HSE gives orthorhombic CuNaPaSe₃ (Cmcm) a calculated energy band gap of 2.08 eV.
r²SCAN predicts that tetragonal CrGeO₆Pd (P4₂nm) has a per-atom electron population of the occupied Pd(4d) states of 7.8, a normalized first moment of the occupied Pd 4d projected density of states about the VBM of -4.31 eV, a per-atom electron population of the occupied Cr(3d) states of 3.9, a normalized first moment of the occupied Cr 3d projected density of states about the VBM of -3.15 eV, a per-atom electron population of the occupied Ge(4s) states of 0.6 and a normalized first moment of the occupied Ge 4s projected density of states about the VBM of -8.45 eV.
HSE predicts that BaCr10O15 (Cmce) has a calculated energy band gap of 0.86 eV.
r²SCAN predicts that tetragonal Ge₄Ir₃La₂Mg (P-4m2) has a spectral extent of optical hyperbolicity of 0.00 eV and an average interband ε₂ between 800 and 2500 nm of 37.
r²SCAN gives tetragonal AlCrFe₁₄ (P4/mmm) an enthalpy of formation of -0.03 eV atom⁻¹.
r²SCAN predicts that Mg2Ni3In2 (R3m) has a per-atom electron population of the occupied Ni(3d) states of 9.0, a centre of gravity of the occupied Ni 3d states with respect to the Fermi energy of -1.57 eV, a per-atom electron population of the occupied In(5s) states of 1.4, a centre of gravity of the occupied In 5s states with respect to the Fermi energy of -6.01 eV, a per-atom electron population of the occupied In(5p) states of 2.8 and a centre of gravity of the occupied In 5p states with respect to the Fermi energy of -2.83 eV.
r²SCAN gives the 99Ru Mössbauer spectrum of orthorhombic AlRuY (Pnma) a site-averaged isomer shift δ_IS (rel. to Ru metal) of 0.03 mm/s.
r²SCAN gives hexagonal BP₂V₆ (P-62m) an imaginary part of the dielectric constant due to interband transitions at 3 eV of 23 and an imaginary part of the dielectric constant due to interband transitions at 5 eV of 9.6.
r²SCAN gives LaO(O2) (Cmcm) a density of states effective mass for electrons of 5.8 m_0, a 300 K effective density of conduction-band states N_C of 3.5e+20 per cm³, an energy difference from the first conduction band to the next with the same spin of 0.15 eV, an effective mass of holes of 4.5 m_0, a hole density-of-states effective mass of 6.3 m_0 and a valence-band effective DOS at 300 K of 3.9e+20 per cm³.
r²SCAN gives HfZrP2 (P-6m2) a V/N of 18.3 Å3/atom.
r²SCAN gives BaCuSi4O10 (P4/ncc) a magnetization M of 0.06 μB per atom.
r²SCAN+rVV10 predicts that trigonal CaCl₆KRh (P-31c) has an energy separation between the two highest valence bands of 0.00 eV.
r²SCAN predicts that hexagonal La₃PdPt₂Sn₃ (P-62m) has a shortest Pd–Sn distance of 2.83 Å, a shortest Pt–Sn distance of 2.96 Å and a shortest La–Pt distance of 3.13 Å.
r²SCAN+rVV10 shifted to the HSE06 gap predicts that rhombohedral Cl₆K₂RbSb (R3) has a n_o(589 nm) of 1.80 and a refractive index for 589 nm light polarised parallel to the c-axis of 1.78.
r²SCAN predicts that Gd3TaO7 (C2221) has an average net Bader charge per Gd atom of 2.17 e, an average net Bader charge per Ta atom of 3.03 e and an average net Bader charge per O atom of -1.37 e.
r²SCAN gives monoclinic Hf₂O₁₂P₂S (Cc) an electron band mass of 7.10 m_0.